Simulation summary

formula  symmetry  case  method  result  measured
Al5P4Sb  I-4  -  HISS  theoretical bandgap 2.3 eV  -
Ga3AuBa  I4mm  -  DFT (PBEsol)  average volume per atom 22 Å^3/atom  -
Au2In3  P-3m1  -  MACE-MPA-0 (machine-learned potential)  lowest zone-centre optic mode frequency (negative when imaginary) 30.98 1/cm  -
rutile SnO2  P42/mnm  -1% uniaxial strain along [001]  HSE06 hybrid DFT  theoretical smallest direct gap 2.978 eV; strain energy per atom 1.471 meV/atom; uniaxial stress (+ tensile, − compressive) -3.504 GPa  unstrained SnO2 (rutile, P42/mnm): band gap 3.7 eV (0 K)